Calculated properties

4H-SiC, Mg_Si-B_C, h site of Si, k site of C, net magnetization 2 μB in the +1 charge state and 1 μB in the 0 charge state, +1 charge state in a metastable structure | HSE06 (remark: one charge is never the lowest (negative U); such values missed their lab check) | relaxation energy (charge +1, from the geometry of charge 0) 0.28 eV | Huang Rhys factor (charge +1, from the geometry of charge 0) 4.3 | effective phonon energy (charge +1, along the +1/0 configuration coordinate) 53 meV | relaxation energy (charge 0, from the geometry of charge +1) 0.32 eV | Huang Rhys factor (charge 0, from the geometry of charge +1) 4.6 | effective phonon energy (charge 0, along the +1/0 configuration coordinate) 60 meV